First-principles data

compound  symmetry  method  a-axis plasma energy ħω_p [eV]  plasma frequency along the b axis [eV]  ωp,c [eV]
WIr2  Cmcm, No. 63  r2SCAN meta-GGA  7.07  3.91  5.32